Computed values

| formula | space group | functional | phonon-limited resistivity at 300 K along the best direction in r2SCAN [μΩ cm] |
|---|---|---|---|
| Ca4Cu | C2/m | r²SCAN | 19.16 |